Computed values

r2SCAN predicts that interstitial N in rhombohedral LaAlO₃ [R3̄c] (remark: the spin is unsure; a lower state may be missing) has a local moment on the N atom (charge 0, in its PAW sphere) of 0.43 μB.

harmonic transition-state theory on rev-vdW-DF2 gives bond scission in AlH(CH₃)₂* to give AlH(CH₃)* and CH₃* on Al-terminated Al₃Ta(110) with a pre-existing I adlayer of 5.7 atoms per nm² (1.4 nm² surface supercell) (remark: this method missed its lab check on clean surfaces' barriers; an adsorbed state may be short-lived; the layer rearranges into a higher form than its reference, and a lower one may exist; only an estimate, as no saddle converged; further bonds break past the saddle) a log10 of the forward rate constant in s⁻¹ (200 °C) of 8.2, a log10 of the forward rate constant in s⁻¹ (300 °C) of 8.7 and a log10 of the forward rate constant in s⁻¹ (400 °C) of 9.1.